First-principles data

We ran r2SCAN+rVV10 on rev-vdW-DF2 geometries on an ordered monolayer of the thiol C12H10S (R-SH → RS* + H*, R = biphenyl-4-yl, H* on a surface anion) on bare w-ZnO(101̄0) (packing density 2.39 molecules/nm², 2 per supercell) (remark: not checked against measurements) and found that its per-molecule reaction energy ΔEr (from the uncoated surface and gaseous reactant, ΔEr < 0 favorable) is -2.87 eV.
When the reaction SiH4* → SiH3* + H* on Si-terminated MnP-type RhSi(011) (axes b < a < c) precovered with 4.4 CH2CHCH2 per nm² (in-plane cell area 1.58 nm²) is calculated with rev-vdW-DF2 (remark: not checked against measurements), the ΔEr (each adsorbed species calculated separately) is -0.94 eV.
We ran HSE06 on V_N near the SiO₂/GaN(11̄00) interface (within GaN, 0.5 Å from interface no. 1) (remark: one site in one model; includes a wider rearrangement of the stack; the carrier is trapped on other atoms nearby; this method missed its lab check) and found that its E(+1/0) − EV, with EV of GaN is 2.92 eV and its E(0/-1) − EV, with EV of GaN is 2.98 eV.
We ran harmonic transition-state theory on RPBE//rev-vdW-DF2 on HCOOH(ads) → CHOH(ads) + O(ads) on Mo(321) at a F precoverage of 10.8 nm⁻² (in-plane cell area 1.11 nm²) and found that its log10 of the backward rate constant in site⁻¹ s⁻¹ at 300 °C and unit coverages is 6.1.